Calculated properties

Calculations on Os(In) in cubic indium sesquioxide (defect charge +2, S = 3/2, In position (6 × O, d_avg = 2.18 Å), ~S₆ point symmetry) with r²SCAN on HSE06 geometries yield a total spin-up minus spin-down population of the In atoms of 0.10 electrons, a total spin-up minus spin-down population of the O atoms of 0.89 electrons and a total spin-up minus spin-down population of the Os atoms of 2.01 electrons.